Calculated properties

With r2SCAN+rVV10, we obtain for Bi2AlO5 (P1, triclinic) a crystallographic density Dx of 8.46 g/cm³, a formation energy with respect to competing phases of 53 meV per atom and an atomisation energy per atom of 4.76 eV atom⁻¹.